First-principles data

clean Cu(111), C atom (bonded to 3 H and C; 6.6 Å above the adsorbate-free surface's top heavy atom) of intact adsorbed Si(OEt)4, adsorbed at a surface density of 0.67 × 10¹⁴ per cm² by r2SCAN ΔSCF on r2SCAN+rVV10 geometries (remark: its lab check passed, but had no case like this; a charge-transfer final state, so the main line may lie higher) => core-level C 1s binding energy (from the Fermi level, calibrated to one measured line) 286.55 eV
gaseous S(NH2)2, name: diamidosulfur by G0W0@ωB97X-D3(BJ)//ωB97X-D3(BJ) => binding energy of occupied level 7 (counted from the highest, with levels of like energy grouped) 17.7 eV
cleavage of the Si-C bond of Si(OH)₃-CH₂F by water in aqueous solution, with Si(OH)₃-CH₂F as a cluster model of a low-k film as made or after a plasma, +3 explicit H2O, pure H2O, associative, not the lowest path found by ωB97M-V/C-PCM//B3LYP-D4 (remark: this method missed its lab check) => Gibbs energy barrier at 25 °C (largest rise from the reactants or any minimum reached first) 181.7 kJ/mol
near-interface V_Si at Al₂O₃/4H-SiC(0001), 3.3 Å into 4H-SiC from interface 1 (Si face, (0001), 4H-SiC/Al₂O₃), site bonded to 4 C by HSE06 (remark: one site in one model; the defect moves or rebonds away from this site; this method missed its lab check) => isotropic C-13 hyperfine coupling of the atom with the most spin (charge state 0) 61.6 MHz
single S atom adsorbed on Al(110) by transition-state theory on r2SCAN+rVV10 (remark: this method missed its lab check on barriers; a lower route may have been missed) => rate per path of hopping in the second easiest direction (25 °C) 860 s⁻¹, rate per path of hopping in the second easiest direction (100 °C) 70000 s⁻¹, rate per path of hopping in the second easiest direction (250 °C) 1.1e+07 s⁻¹, rate per path of hopping in the second easiest direction (400 °C) 1.7e+08 s⁻¹
the reaction CH2CNHCH* → CH2CNHC* + H* on Ni(111) by optB88-vdW//rev-vdW-DF2 (remark: not checked against measurements) => reaction energy (each species adsorbed separately) 0.12 eV
initially bare W(110), then modified (added F: 1.2 per nm²), recoil ejection of WF from the surface, kick along the outward normal to the group WF as a whole with ligands that it shared with its neighbours, which has 10 W-W and 1 F-W bonds to the surface and whose W lies 1.62 Å below the highest atom, 0.85 nm² cell at 0 K, one trajectory after a recoil of 11.43 eV by r2SCAN molecular dynamics => gain in potential energy (at 173.58 fs) 9.77 eV, gain in potential energy (at 229.16 fs) 9.87 eV
OsAl in Pm-3m, Ni on Al's site by r2SCAN => Bader charge of Ni 0.17 e, magnetic moment of Ni 0 μB, relaxation volume -2.6 Å³, shortest Ni-Os distance 2.55 Å, shortest Ni-Al distance 3.00 Å
ordered Hf₀.₅Zr₀.₅O₂ in Pc, No. 7, interstitial O, total magnetic moment 0 μB for q = +2 and 1 μB for q = +1, metastable configuration at q = +1 by HSE06 (remark: one charge is never the lowest (negative U); from an extrapolated curve; such values missed their lab check) => relaxation energy (charge +2, from the geometry of charge +1) 2.68 eV, Huang Rhys factor (charge +2, from the geometry of charge +1) 38
α-Al₂O₃, Ga replacing Al neighboring Y replacing Al, ground-state configuration in each charge state by HSE06 (remark: the supercell may bias an open shell's anisotropy; not checked against measurements) => change in formation energy at a hydrostatic volume change of -1.5% (charge +1, Fermi level at the valence band top) 414 meV, change in formation energy at a hydrostatic volume change of +1.5% (charge +1, Fermi level at the valence band top) -407 meV, change in formation energy at -2% biaxial strain in the (001) plane (charge +1, Fermi level at the valence band top) 1088 meV, change in formation energy at +2% biaxial strain in the (001) plane (charge +1, Fermi level at the valence band top) -884 meV, change in formation energy at -1% strain under uniaxial stress along [100] in the most favourable orientation (charge +1, Fermi level at the valence band top) 167 meV, change in formation energy at +1% strain under uniaxial stress along [100] in the most favourable orientation (charge +1, Fermi level at the valence band top) -175 meV
single Ti adatom on Ti(0001) with the in-plane lattice compressed by 3% in both directions by PBEsol (remark: the clean slab's structure differs between functionals) => distance to the nearest Ti atom (at its lowest site) 2.30 Å, height above the clean surface's outermost atom (at its lowest site) 1.50 Å, magnitude of its Hirshfeld spin moment (at its lowest site) 0.98 μB
amorphous 10:1:1 indium-gallium-zinc oxide, In atom (with a share of the trapped electrons; neighbours O at 2.17, 2.21, 2.34, 2.51 and 2.58 Å; nearest metal In at 3.06 Å; 2.91 Å from the defect) at interstitial H (charge -1; as a hydroxyl; nearest metals In at 2.3 Å, Zn at 2.4 Å, In at 2.5 Å, In at 2.7 Å and In at 2.9 Å) by r2SCAN (remark: a learned potential made the glass; it may ionize in a larger cell; metals trap two of the electrons, and in HSE06 such forms are almost never as stable as charge +1; includes a lasting rearrangement of the glass) => gain of s electrons in the atom's sphere (relative to the same atom without the defect) 0.15
Bi_6/TiO₂(110) (rutile, clean surface), prior to any reaction with the substrate by rev-vdW-DF2 (remark: the same calculation in r2SCAN+rVV10 missed its lab check; depends on the slab's thickness; the flat form isn't level) => energy of the heaped or upright form less the flat-lying form -1.35 eV
reaction Hdmap* → dmap* + H* on Al/Cu-terminated η2-CuAl(001) (axes b < c < a), Hdmap: 1-dimethylamino-2-propanol, dmap: 1-dimethylamino-2-propoxide by RPBE//rev-vdW-DF2 (remark: not checked against measurements) => reaction energy (each species adsorbed separately) -0.95 eV
C in Fd3̄m, No. 227, Sn substitutional neighboring interstitial C, charge -2, Cs symmetry, local vibrational mode: the 2nd highest of 6 found about its light atoms by r2SCAN (remark: the defect has a further local mode, which wasn't calculated) => isotope shift of the harmonic wavenumber (¹³C in place of ¹²C at the defect's C) -37.3 cm-1
clean c-TaN(100) with a distorted structure, intact adsorbed CoCp2, adsorbed at a surface density of 0.65 × 10¹⁴ per cm² by r2SCAN on r2SCAN+rVV10 geometries (remark: the thin slab distorts; the surface is metastable, as it has a lower form; partly dissociated, with a bond stretched by over 18%) => work function with the adsorbate 3.22 eV
bare NiSi (010) substrate (Pnma axes, b < a, c), N atom (bonded to 2 C and Ta) of intact adsorbed Ta(NtBu)(NEt2)3, adsorbed at a surface density of 0.44 × 10¹⁴ per cm² by r2SCAN on r2SCAN+rVV10 geometries (remark: the thin slab distorts; the surface is metastable, as it has a lower form) => Bader charge of N (ground state) -1.24 e, Bader charge of N (with the core hole, counting its charge) -1.18 e, adsorbate's gain of Bader electrons with the core hole (which overstates the charge transfer) 0.47
gas-phase ligand exchange ScCp2Cl + SiH3N(CH3)2 → Sc(N(CH3)2)Cp2 + SiH3Cl by ωB97X-D3(BJ) => reaction entropy at 298 K and 1 bar -40.1 J/(mol K), zero-point contribution to the reaction enthalpy -1.0 kJ/mol
1,5-cyclooctadiene ligand loss from Pt(CH₃)₂(cod)* on Pt(111), leaving Pt(CH₃)₂* and cod* on the surface, cod: 1,5-cyclooctadiene by harmonic transition-state theory on RPBE//rev-vdW-DF2 (remark: it probably has a faster way to split; no saddle, and the path may rise further; the reactant is unbound in this method, so this means little) => log10 of the forward rate constant in s⁻¹ (200 °C) 13.0, log10 of the forward rate constant in s⁻¹ (300 °C) 13.1, log10 of the forward rate constant in s⁻¹ (400 °C) 13.1
C replacing O, plus added H, near the interface of an amorphous Al₂O₃ layer on amorphous InGaZnO₄, d_int = 6.3 Å (in a-InGaZnO₄, from interface #2) by r2SCAN (remark: one site in one model; the defect moves or rebonds away from this site; an unsure charge correction; its depth differs with its charge; the passivant doesn't stay bonded at the defect; not checked against measurements) => passivation reaction energy (negative if exothermic) exchanging atoms with H2 molecules (Fermi level at mid-gap of amorphous InGaZnO4) -0.86 eV
2H-CdSe (P6₃mc) with I substituting for 1.39% of the Se, 2.4×10²⁰ cm⁻³, periodically arranged neutral impurities, cell dimensions from r2SCAN+rVV10 for the undoped crystal, no spin-orbit interaction by TASK on r2SCAN geometries (remark: not checked against measurements) => Fermi level above the conduction band edge (undoped host with as many electrons in rigid bands) 0.683 eV, density of states at the Fermi level (undoped host with as many electrons in rigid bands) 7.1e+20 per eV per cm³
SiH4 adsorbed on Si-terminated tetragonal WSi2(112) precovered with 4.0 N(CH3)2 per nm², 1.24 nm² cell by rev-vdW-DF2 => net Bader charge on the adsorbate 0.00 e, work function change on adsorption 0.03 eV, highest harmonic wavenumber of the adsorbate 2178 cm-1
Si₂N₂O/Si(001) interface with a nearby nitrogen vacancy, 1.4 Å deep in amorphous Si₂N₂O measured from interface 1, site bonded to 3 Si atoms, Fermi level at the VBM of Si, N₂ molecules as reservoir by HISS (remark: one site in one model; includes a wider rearrangement of the stack; not checked against measurements) => formation energy (charge -1) 5.06 eV
the fifth transition state in the aqueous cleavage of the Si-N bond of SiF3-NHCH3 (a cluster model of SiCN) by water (helped by H3PO4), 3 further explicit waters, etchant at 1 mol/L, associative path; at this point: Si-N breaks by ωB97M-V/SMD//B3LYP-D4 => Si-N Wiberg bond order (bond to the leaving group) 0.10, intrinsic atomic orbital charge on the central Si 2.09 e, intrinsic atomic orbital charge on the leaving N -0.68 e